crystal & space group & method & maximum magnitude of the atomic-sphere moment μ(Co) [Bohr magnetons] \\
\hline
orthorhombic MgCoGeO$_4$ & Imma, #74 & hybrid DFT (HSE06) & 2.60 \\